Computed values

compound	space group	functional	remark	result
V5Se2S6	C2/m	r²SCAN	-	V_zz(Se) 3.09 ×10²¹ V/m²; EFG asymmetry parameter η at the Se site 0.41
Mg4PdSn3	P4/mmm	r²SCAN	-	real part of the dielectric constant at a wavelength of 633 nm -25; imaginary part of the dielectric function at 633 nm 12
HfTa2Si2	P4/mbm	r²SCAN	-	Hf 5d orbital occupancy per atom 3.2; band center ε_5d − E_F of occupied Hf states -2.72 eV; Ta 5d orbital occupancy per atom 4.2; band center ε_5d − E_F of occupied Ta states -2.94 eV; Si 3p orbital occupancy per atom 2.9; band center ε_3p − E_F of occupied Si states -4.45 eV
Pt5Cu4Zn	P4/mmm	r²SCAN	-	V_zz(Zn) -2.87 ×10²¹ V/m²; EFG asymmetry parameter η at the Zn site 0.00; unsigned quadrupole coupling constant (QCC) of Zn 8.46 MHz; highest zero-field quadrupole resonance frequency of the Zn nuclei 2.54 MHz
CeTh3S8	I4/mmm	r2SCAN+SOC	-	r²SCAN bandgap including SOC 0.96 eV
LaPdPtSi2	P4/nmm	r²SCAN	-	ε_2^inter(0.5 eV) 52; ε_2^inter(0.75 eV) 42; ε_2^inter(1 eV) 36; ε_2^inter(1.25 eV) 22; ε_2^inter(1.5 eV) 15; ε_2^inter(2 eV) 11
Pt5Ag2Zn	I4/mmm	r²SCAN	-	spectral width of the indefinite-permittivity range 0.00 eV; absorptive part ε_2 of the interband dielectric function averaged from 800 to 2500 nm 62
Cs2KIrCl6	Fm-3m	r2SCAN+rVV10	-	average Bader volume per Cs atom 38.2 Å^3; average Bader volume per K atom 18.7 Å^3; average Bader volume per Ir atom 14.7 Å^3; average Bader volume per Cl atom 30.4 Å^3
Ce2Zn3Ge6	Cmcm	r²SCAN	-	enthalpy of formation -0.45 eV atom⁻¹
Ni2Rh9Pt	P4/mmm	r²SCAN	-	volume 13.5 Å³/atom
Ba2Cr2OSe2F2	I4/mmm	r²SCAN	-	intensity reflection coefficient at 450 nm 19 %; intensity reflection coefficient at 550 nm 23 %; intensity reflection coefficient at 633 nm 22 %; intensity reflection coefficient at 650 nm 21 %
RbTl2MgF5	Immm	r²SCAN	-	VB1–VB2 splitting 0.01 eV
CaNiPdAl5	Imm2	r²SCAN	metallic, and in good metals electrons carry most of the heat	ratio of bulk to shear moduli (K/G) 1.77; P-wave velocity V_P 6.20 km/s; sound velocity v_T (shear mode) 3.52 km/s; Debye-averaged speed of sound 3.91 km/s; Debye temperature 449 K; minimum lattice thermal conductivity 1.1 W m-1 K-1
ZnInON	Pmc21	HSE	-	computed E_gap 1.10 eV
Sr4TiN4	P-1	r²SCAN	-	computed E_g^dir 1.60 eV
BaPtGa	P213	r²SCAN	-	Ba 5d PDOS at E_F (states/eV/Ba atom) 0.59; Pt 5d PDOS at E_F (states/eV/Pt atom) 0.24; Ga 4s PDOS at E_F (states/eV/Ga atom) 0.049; Ga 4p PDOS at E_F (states/eV/Ga atom) 0.78
Ag2HgGeTe2Se2	Fmm2	r2SCAN+rVV10	-	V_zz(Te) -45.2 ×10²¹ V/m²; EFG asymmetry parameter η at the Te site 0.96; V_zz(Se) 28.1 ×10²¹ V/m²; EFG asymmetry parameter η at the Se site 0.28
Mn2IrGe	P4/mmm	r²SCAN	-	G 78.3 GPa; Young's modulus (Y) 202 GPa; Poisson coefficient 0.29; ρ_calc 11.1 g/cm^3; bulk modulus (K) 160 GPa; universal anisotropy 0.26
ErI2Br	C2/m	r2SCAN+rVV10	-	electron effective mass parallel to the layers 0.92 m₀; density of states effective mass for electrons 2.2 m₀; 300 K effective density of conduction-band states N_C 8e+19 cm^-3; energy separation to the next conduction band 0.04 eV; effective hole mass 1.1 m₀; in-plane effective mass of holes 1.3 m₀
Ag2HgO4	I41/a	r2SCAN shifted to the HSE06 gap	-	n_⊥c (λ = 589 nm) 3.19; index of refraction along c at a wavelength of 589 nm 3.71
KCoScCl6	C2	r2SCAN+U+rVV10 shifted to the HSE06 gap	-	long-wavelength refractive index 1.74; electronic contribution to the dielectric constant 3.01; index of refraction n for 589 nm light 1.77; birefringence Δn at long wavelengths 0.026; optical birefringence at 589 nm 0.030; Abbe number (ν_d) 33
BaAg2HfSe4	I222	HSE	-	computed E_gap 1.46 eV
SrBPO5	P3121	r²SCAN	-	electron effective mass in the ab plane 0.50 m₀; effective mass of electrons along the crystallographic c axis 0.50 m₀
Ba5Pd2AlO11	Pnma	r²SCAN	-	net magnetic moment μ 0.05 μB/atom